DFT results

r2SCAN predicts that ordered Cs₀.₅Li₀.₅I (No. 71) has an electron effective mass m* of 0.37 mₑ. r2SCAN+D3(BJ)-ATM gives Sr₆S₅Se (No. 12) (remark: doubtful) an electron effective mass m* of 0.41 mₑ.